DFT results

r²SCAN predicts that the vacancy-H pair (V_O–H_i) in sinoite (disilicon dinitride oxide) (charge -2, C1 symmetry, local vibrational mode: the only one, mainly a stretch of Si-H) (remark: the neighbours' giving way would lower it by roughly 3%) has an anharmonic fundamental wavenumber (along this mode alone) of 1771 cm-1, an anharmonic first-overtone wavenumber of 3493 cm-1, an anharmonic fundamental wavenumber (with D in place of H) of 1280 cm-1, an anharmonic H/D wavenumber ratio of 1.384 and an anharmonic change of the wavenumber (from the harmonic one) of -2.9 %.

r²SCAN predicts that an O atom (bonded to 1 In, 1 Ga and 1 Zn; 3.86 Å from the defect) at an O vacancy (charge +2; the missing O was bonded to 1 In, 1 Ga and 1 Zn; nearest metals Zn at 2.4 Å, In at 2.5 Å, Ga at 2.7 Å, Zn at 3.0 Å and In at 3.2 Å) in amorphous InGaZnO4 with a low mass density of 5.53 g cm⁻³ (remark: such values missed their lab check; a learned potential made the glass) has a quadrupole coupling C_Q of ¹⁷O of 4.81 MHz and a field-gradient asymmetry η of 0.72.

r2SCAN on r2SCAN+rVV10 geometries predicts that the reaction Si-CH3 + HCl → Si-Cl + CH4 of one molecule with one Si-CH3 bond in a-SiC:H (42 at.% H, Si40C44H60) (mean over 3 typical bonds) (remark: barely checked against measurements; the glass is a bond-switching model; probably about 0.2 eV too low, to judge by coupled cluster on molecules; at some sites a higher saddle may lie on the way) has a transition-state energy (relative to the free gas and the empty glass) of 1.68 eV and an activation barrier (from the molecule's lowest state beside the bond) of 1.24 eV.

HISS gives O-vacancy defect in amorphous Ga2O3 (180-atom sample no. 6) (remark: a learned potential made the glass; not checked against measurements; corrected for the glass's own relaxation) a long-range migration barrier from the deepest site (charge +2) of 2.13 eV.

r2SCAN + a Boltzmann size-effect model predicts that B20 CoSi (P213) ((110) top surface, current along [001], single crystal with fully diffuse surfaces) (remark: not checked against measurements; its bulk resistivity comes from a calculation that missed its lab check; leaves out conduction by topological surface states) has a square-wire resistivity at 295 K (5 nm wide) of 359 μΩ cm, a square-wire resistivity at 295 K (10 nm wide) of 232 μΩ cm and a square-wire resistivity at 295 K (20 nm wide) of 159 μΩ cm.

transition-state theory on optB88-vdW//r2SCAN+rVV10 predicts that the reaction O-H* + Ru(EtCp)2 → O-Ru(EtCp)* + EtCpH (Ru(EtCp)2 = bis(ethylcyclopentadienyl)ruthenium) at a full inhibitor layer of butanethiol (bound by BuSH + OH* → C4H9S* + H2O; 3.3 per nm²), less one molecule per cell, on amorphous HfO2 with 6.7 OH per nm² (1.19 nm² cell, gas at 10 Pa) (remark: not checked against measurements; one patch of a glass that a learned potential made; with estimated vibrations) has a Arrhenius activation energy of desorption of the gaseous product (250 °C) of 1.71 eV and a log10 of the rate constant of desorption of the gaseous product in s⁻¹ (250 °C) of 2.2.

r²SCAN predicts that H at an interstitial site in amorphous In-Zn oxide (In:Zn = 1:5 at. ratio) (remark: a learned potential made the glass; not checked against measurements; the RPA puts such levels lower in energy) has a standard deviation over samples of the transition level (+1/-1, between each charge's most stable site, counting only the hydride at -1) of 0.17 eV.

scalar-relativistic ωB97M-V gives a pair of neutral Ag and Au atoms in vacuum (lowest electronic state found, classical scattering by the repulsive part of the potential, by centre-of-mass energy) (remark: not checked against measurements) a momentum-transfer cross section (at 100 eV) of 5.62 Å², a momentum-transfer cross section (at 300 eV) of 3.67 Å², a momentum-transfer cross section (at 1000 eV) of 2.11 Å² and a momentum-transfer cross section (at 3000 eV) of 1.19 Å².

PBEsol on HSE06 geometries gives the vacancy-H pair (V_Al–H_i) in alpha-aluminum oxide (charge -1, spin 1/2, about C1 symmetry, nucleus: Al with 6 O at 1.84 to 1.99 Å, 1.87 Å from the atom with the most spin) (remark: the isotropic part lacks core polarization) an isotropic ²⁷Al hyperfine coupling a of -15.0 MHz and an axial ²⁷Al hyperfine coupling b (A∥ = a + 2b) of 0.89 MHz.

HSE06 on r2SCAN+rVV10 geometries predicts that t-Hf0.5Zr0.5O2:Yb (P42/nmc) with 18.8% Yb on the cation sublattice and 4.69% charge-compensating V_O on the O sublattice (stress-free, one quasi-random Hf13Zr13Yb6O61 cell) (remark: not checked against measurements; the polar phase is strongly distorted; nearer to cubic than to tetragonal; 4f levels left out) has a highest filled level relative to the polar Pca21 phase's (aligned at the anions) of -0.05 eV and a lowest empty level relative to the polar Pca21 phase's (aligned at the anions) of 0.60 eV.

r2SCAN+rVV10 predicts that rutile TiO2 with 2 Ti replaced by Sc and 1 oxygen vacancy in a supercell of 12 formula units (lowest arrangement found, stress-free, space group Pm, the ideal rutile cell's axes a ≤ b) (remark: not checked against measurements; the rutile cell can't hold a distortion that may lower it; undoped rutile TiO2 comes out much too soft; includes local shifts around the defects) has a mean polar displacement of Ti along a of 0.034 Å, a mean polar displacement of Ti along b of 0.034 Å and a mean polar displacement of Ti along c of 0.012 Å.

DLPNO-CCSD(T)/CBS//B3LYP-D4 plus ωB97M-V/SMD solvation predicts that the hydrolysis of the Si–N linkage of the Si(NH2)2-NH moiety in a ring-shaped silicon nitride model cluster, Si(NH2)2NH(SiH2NH), in water with H3O⁺ acting as the acid (3 further explicit waters, etchant at 1 mol/L, a second alternative to the lowest path found, associative path) (remark: this method missed its lab check; a structure keeps a stray imaginary mode; ωB97M-V's Si-N barriers are far below those from measured etch rates) has a Gibbs energy barrier at 25 °C (largest rise from the reactants or any minimum reached first) of 18.2 kJ/mol.

r2SCAN on r2SCAN+rVV10 geometries gives an F atom (bonded to Sn; one of 2 alike) of intact adsorbed SnF4 on α-cristobalite SiO2(101) surface with 4.9 single silanol groups per nm² (coverage 0.61 per nm²) a Bader charge of F (ground state) of -0.71 e, a Bader charge of F (with the core hole, counting its charge) of 0.04 e, an adsorbate's gain of Bader electrons with the core hole (which overstates the charge transfer) of 0.13 and a range of the initial-state F 1s shifts over the like atoms (highest less lowest) of 0.08 eV.

ωB97M-V//r2SCAN+rVV10 gives the reaction O-H* + SiMe3(NMe2) → O-SiMe3* + HNMe2 (SiMe3(NMe2) = (dimethylamino)trimethylsilane) on hydroxylated m-ZrO2(-111), bridging OH coverage 4.5 nm⁻² (1.33 nm² cell) (remark: r2SCAN+rVV10 missed its lab check on barriers; includes a rearrangement of the surface) an activation barrier (from the adsorbed state) of 0.87 eV.

r²SCAN predicts that an O atom (of a hydroxyl; neighbours In at 2.10 Å (which has 4 O), In at 2.26 Å (6 O); H at 0.979 Å; 0.98 Å from the defect) at interstitial H (charge +1; as a hydroxyl; nearest metals Zn at 2.5 Å, Zn at 2.6 Å, In at 2.6 Å, In at 2.6 Å and In at 2.8 Å) in a-InGaZnO (In:Ga:Zn = 5:1:6) (remark: not checked against measurements; a learned potential made the glass; without the cell's charged background, about 0.2 eV higher per unit of positive charge; with the core hole its sign may differ) has an initial-state O 1s binding-energy shift (relative to its element's mean in the defect-free film) of 1.09 eV and an initial-state O 1s binding-energy shift (relative to the same atom without the defect) of 0.85 eV.

LAK with a full core hole on r2SCAN geometries predicts that an O atom (neighbours Zn at 2.02 Å (which has 5 O), In at 2.15 Å (6 O), In at 2.17 Å (6 O), In at 2.20 Å (5 O)) in amorphous In-Ga-Zn oxide (In:Ga:Zn = 4:1:1) (defect-free, quenched sample 4, rearranged to a lower form, 1 eV broadening, energy scale calibrated to ZnO's measured peak) (remark: such values missed their lab check; a learned potential made the glass) has an onset of the O K-edge absorption (where the cross-section reaches 0.25 Mb) of 531.99 eV, a centroid of the O K-edge absorption (over 528 to 548 eV) of 538.42 eV, a peak energy of the O K-edge absorption (1st of 2 peaks) of 534.8 eV and a peak energy of the O K-edge absorption (2nd of 2 peaks) of 537.1 eV.

rev-vdW-DF2 predicts that the band of the bend of CH bonded to two C (mixed with the bend of CH bonded to two C and Cu; bend of NH bonded to C and two Cu; the 2nd highest in wavenumber of 8 such; one mode per cell) at the reacting site after the step aniline → NHPh* + H* (aniline dissociates at a bond to H) on clean Cu(111) surface (0.9 nm² cell) (remark: not checked against measurements; the product may have lower forms) has an infrared intensity (per cell, field normal to the surface) of 0.9 km/mol.

rev-vdW-DF2 predicts that an ordered monolayer of the phosphonic acid C8H19O3P (R-PO(OH)2 → RPO3H* + ½ H2, R = octyl) on bare Ag(111) surface (3.97 molecules per nm², 2 per cell) (remark: this kind of calculation missed its lab check) has a monolayer thickness (from the uncoated surface's top atom to the molecules', not counting H) of 10.3 Å.

optB88-vdW//rev-vdW-DF2 predicts that B2 ruthenium aluminide (Pm-3m, #221) (remark: not checked against measurements) has a harmonic free energy of formation at 200 °C of -0.636 eV/atom, a harmonic free energy of formation at 300 °C of -0.633 eV/atom and a harmonic free energy of formation at 400 °C of -0.631 eV/atom.

LDA gives Ge-alloyed polar Pca2₁ ZrO2 with Ge on 6.25% of cation sites ((111) film at +1% biaxial strain, one quasi-random Zr30Ge2O64 cell, single domain, axis 1 the long one and 3 along the polarization as counted from fluorite) (remark: not checked against measurements) an elastic constant C11 of 325 GPa, an elastic constant C22 of 373 GPa, an elastic constant C33 of 377 GPa, an elastic constant C23 of 133 GPa, an elastic constant C13 of 108 GPa and an elastic constant C12 of 130 GPa.

ωB97X-D3(BJ) predicts that gaseous TaFCl2⁻ (doublet, anion of: dichlorofluorotantalum) has a zero-point energy of 0.093 eV.

CCSD(T)//ωB97X-D3(BJ) predicts that the dissociation of an isolated HOI molecule into IO and H⁻ upon capture of a free electron (remark: not checked against measurements) has a thermochemical threshold energy at 0 K of 3.41 eV.

r2SCAN+rVV10 predicts that the reaction O-H* + butanal → O-(butanal·H)* on OH/NH-covered β-Si3N4(0001), with 6.0 OH nm⁻² and 6.0 NH nm⁻² (1.50 nm² cell) (remark: the slab has a lower form) has a length of the new H-O bond in the product of 0.97 Å and a length of the new C-O bond in the product of 1.43 Å.

rev-vdW-DF2//r2SCAN+rVV10 predicts that a neutral In atom on Ga's site in clean Ga-adatom GaN(0001)-(2×2) surface (1.05 nm² cell) (remark: r2SCAN+rVV10 missed its lab check) has a segregation energy from the fifth atomic layer to an adatom's place (negative if favourable) of -1.37 eV, a segregation energy from the fifth atomic layer to the top atomic layer (a site that bears an adatom) (negative if favourable) of -0.81 eV, a segregation energy from the fifth atomic layer to the top atomic layer (a threefold site) (negative if favourable) of -0.59 eV and a segregation energy from the fifth atomic layer to the third atomic layer (negative if favourable) of -0.03 eV.

PBE0-D3(BJ) gives gaseous BiMe2(SiMe3) a Bi-C distance (centre to ligand) of 2.262 Å, a Bi-Si distance (centre to ligand) of 2.665 Å, an intrinsic atomic orbital charge on the central Bi of 0.42 e and a Bader charge on the central Bi of 0.55 e.

optB86b-vdW on r2SCAN geometries gives Au_i migration in tungsten disilicide (I4/mmm, #139) (remark: not checked against measurements) a migration barrier (within the (001) plane) of 1.51 eV and a upper bound on the migration barrier (in all three dimensions) of 3.42 eV.

BEEF-vdW on rescaled rev-vdW-DF2 geometries predicts that interstitial O in the subsurface of Al/Ni-terminated NiAl(110) (the most weakly bound atom of an adsorbed layer of 5.7 O atoms/nm² (4 per cell), with the others left on the surface, most stable site up to 2.15 Å deep) (remark: the same calculation in rev-vdW-DF2 missed its lab check on pure metals; reference state: metastable, as a structure with another adatom moved lies lower) has an energy relative to O on the surface of 1.48 eV.

r2SCAN-D4//ωB97X-D3(BJ) predicts that the gas-phase EI fragmentation pathway ZrCl4 + e⁻ → ZrCl3 + Cl⁺ + 2e⁻ (remark: not checked against measurements) has a thermochemical threshold energy at 0 K of 17.97 eV.

r2SCAN+rVV10 predicts that an isolated Rh adatom on Rh(111) with 0.25 ML C (remark: this method missed its lab check on metal adatoms; the slab's magnetism may be an artefact; the added element's arrangement is assumed) has an adsorption energy from the free atom (negative if bound) of -6.806 eV.

r2SCAN+rVV10 gives O-deficient, N-doped tetragonal Hf0.5Zr0.5O2 (P42/nmc) with 6.25% N on anion sites and 3.12% compensating vacancies on O sites (stress-free, one quasi-random Hf16Zr16O58N4 cell) (remark: the tetragonal cell is distorted, and is tetragonal only on average; the cell is held, and may deform if free) an effective polar phonon frequency of 233 cm-1.

transition-state theory on rev-vdW-DF2//r2SCAN+rVV10 predicts that the reaction AlMe2(OiPr) → AlC4H10O* + CH3* (AlMe2(OiPr) = isopropoxodimethylaluminium) at a full inhibitor layer of acetic acid (bound by AcOH → C2H3O2* + ½ H2; 7.4 per nm²) on clean W(110) surface (1.48 nm² cell, gas at 10 Pa) (remark: not checked against measurements; from a constrained structure, not a true saddle; the final products' energy is unknown; with estimated vibrations) has a log10 of the net rate per site in s⁻¹, ignoring competing reactions (150 °C) of -78.3, a log10 of the net rate per site in s⁻¹, ignoring competing reactions (250 °C) of -63.8 and a log10 of the net rate per site in s⁻¹, ignoring competing reactions (350 °C) of -54.0.

r2SCAN with HSE06 band edges predicts that Ge on Mg's site in rutile MgF2 (P42/mnm) (in the growth that favours it most, with chemical potentials relative to the elements of 0 eV for Ge and -4.7 eV for Mg) (remark: not checked against measurements) has a formation energy with Fermi level at valence band top (charge +1) of -2.57 eV, a formation energy with Fermi level at valence band top (charge 0) of 1.53 eV, a formation energy with Fermi level at valence band top (charge -1) of 10.39 eV, a formation energy with Fermi level at valence band top (charge -2) of 20.09 eV and a formation energy with Fermi level in mid gap of 1.53 eV.